Computed values

Compound, Symmetry, Functional, Volume [Å³/atom]
Sr₂Ge₃Si, "Fmmm, no. 69", r2SCAN, 25.3